Calculated properties

* CuCo5 in Pmn21: PBEsol average DOS within approximately ±0.4 eV of the Fermi level 0.987 states/eV per atom, near-EF spin polarization -59.09 %, largest on-site spin moment 1.641 μ_B
* TiS in P63/mmc, C substituting for S, 1 in 18: PBEsol average DOS within approximately ±0.4 eV of the Fermi level 0.574 states/eV per atom
* Cu11CaSi in P-1, neutral copper vacancy (V_{Cu}) (next to 10 Cu), 26-atom cell: vdW-DF2 average DOS within approximately ±0.4 eV of the Fermi level 0.316 states/eV per atom
* Al3ZnRu2 in P4/mmm, silver atom occupying a zinc lattice site (Ag_{Zn}), 1 in 4: r²SCAN+SOC (remark: doubtful) average DOS within approximately ±0.4 eV of the Fermi level 0.288 states/eV per atom
* RhFeSrAs2 in I-4m2, neutral arsenic on the iron site (As_{Fe}), 25-atom cell: HSE06 average DOS within approximately ±0.4 eV of the Fermi level 0.360 states/eV per atom
* CoFe5Si2 in P-4m2, nickel atom occupying a cobalt lattice site (Ni_{Co}), 1 in 4: r2SCAN average DOS within approximately ±0.4 eV of the Fermi level 0.565 states/eV per atom, near-EF spin polarization -27.08 %, net spin magnetic moment per cell 48.65 μ_B, largest on-site spin moment 2.754 μ_B
* AuTeH in P-1: optPBE-vdW average DOS within approximately ±0.4 eV of the Fermi level 0.137 states/eV per atom
* V2CSi in P63/mmc, neutral silicon on the vanadium site (Si_{V}), 32-atom cell: r2SCAN average DOS within approximately ±0.4 eV of the Fermi level 0.559 states/eV per atom
* L12 Ir3Ti in Pm-3m, molybdenum atom occupying an iridium lattice site (Mo_{Ir}), 1 in 24: PBEsol average DOS within approximately ±0.4 eV of the Fermi level 0.752 states/eV per atom
* Pt12CrTi3 in P4/mmm, neutral titanium vacancy (V_{Ti}) (site 1 of 2), 32-atom cell: PBEsol average DOS within approximately ±0.4 eV of the Fermi level 0.745 states/eV per atom, near-EF spin polarization 29.63 %, net spin magnetic moment per cell 5.936 μ_B, largest on-site spin moment 3.016 μ_B
* Ni4IrCa2Sb3 in C222: SCAN+rVV10 average DOS within approximately ±0.4 eV of the Fermi level 0.801 states/eV per atom
* SnSe in I4/mmm, Bi substituting for Se, 1 in 18: PBEsol average DOS within approximately ±0.4 eV of the Fermi level 0.261 states/eV per atom
* NiCo2Fe in P4/mmm, chromium atom occupying an iron lattice site (Cr_{Fe}), 1 in 8: PBEsol (remark: doubtful) average DOS within approximately ±0.4 eV of the Fermi level 1.053 states/eV per atom, near-EF spin polarization -32.98 %, net spin magnetic moment per cell 44.01 μ_B, largest on-site spin moment 2.588 μ_B
* α-SnO in P4/nmm: r2SCAN average DOS within approximately ±0.4 eV of the Fermi level 0.033 states/eV per atom
* VNbHf2N4 in P3m1: r²SCAN-L average DOS within approximately ±0.4 eV of the Fermi level 0.365 states/eV per atom
* AlFr2Sb2 in C2/c, lead atom occupying an aluminum lattice site (Pb_{Al}), 1 in 6: HSE06 (remark: doubtful: the average over energy may be far from the value at the Fermi level itself, and can even change the other way) average DOS within approximately ±0.4 eV of the Fermi level 0.665 states/eV per atom
* IrGe2 in C2/m, neutral iridium vacancy (V_{Ir}), 36-atom cell: HSE06 average DOS within approximately ±0.4 eV of the Fermi level 0.265 states/eV per atom
* Al3Cu3NbTa in P4mm, gold atom occupying a copper lattice site (Au_{Cu}) (next to 2 Al, 6 Cu, 2 Nb and 2 Ta), 1 in 12: r2SCAN average DOS within approximately ±0.4 eV of the Fermi level 0.511 states/eV per atom
* Sn4Rh in I41/acd: r²SCAN+D3(BJ)-ATM (remark: doubtful) average DOS within approximately ±0.4 eV of the Fermi level 0.346 states/eV per atom
* Zr3HfSTe7 in P3m1, titanium atom occupying a hafnium lattice site (Ti_{Hf}), 1 in 4: HISS average DOS within approximately ±0.4 eV of the Fermi level 0.110 states/eV per atom
* WNbS2Te2, selenium atom occupying a sulfur lattice site (Se_{S}) (next to 2 Nb and 1 W) in a sheet, 1 in 12: PBEsol (remark: doubtful: the cells may differ in a second way, such as a distortion that only some of them made, so their differences needn't come from the stated change) average DOS within approximately ±0.4 eV of the Fermi level 0.559 states/eV per atom
* Ta2Ti3C4 in C2/m, molybdenum atom occupying a tantalum lattice site (Mo_{Ta}), 1 in 6: r²SCAN-L average DOS within approximately ±0.4 eV of the Fermi level 0.348 states/eV per atom
* Nb2V3Al in P63/mmc, Ti substituting for Nb, 1 in 12: r2SCAN average DOS within approximately ±0.4 eV of the Fermi level 1.063 states/eV per atom
* TiAl3-type Pd3In in I4/mmm, Co substituting for Pd (site 1 of 2), 1 in 24: PBEsol average DOS within approximately ±0.4 eV of the Fermi level 0.597 states/eV per atom, near-EF spin polarization -19.90 %, net spin magnetic moment per cell 2.206 μ_B, largest on-site spin moment 1.921 μ_B